Computed values

hexagonal VAlO3 (#194) (spins up-down-up-down) was studied in DFT-r2SCAN, where its net spin moment equals 0.0 μ_B/atom. monoclinic LaY2Co4Ga2 (#12) (+2.25% uniaxial strain along [001], other dimensions held) was studied in DFT-PBEsol, where its net spin moment equals 0.1 μ_B/atom. Within MS-B86bl, tetragonal Fe5Mn3 (#139) is found to have a net spin moment of 1.7 μ_B/atom. Fe3In (Fm-3m) was studied in v2-sregTM, where its net spin moment equals 1.8 μ_B/atom.